First-principles data

DFT-HSE06 run on HfO2/SiO2 on Si0.75Ge0.25(001) strained to Si, Si atom (bonded to 1 O at 1.62 Å, 1 F at 1.78 Å, 1 Si at 2.35 Å and 1 Ge at 2.44 Å; bonded to the added F; 0.3 Å into the Si0.75Ge0.25 from the Si0.75Ge0.25/SiO2 interface at the channel's upper face) at an O vacancy with added F (charge +1; at the Si0.75Ge0.25/SiO2 interface at the channel's upper face) in a stack (remark: one small model of the interface; the alloy is an ordered stand-in) finished: q_IAO(Si) in the ground state = 1.03 e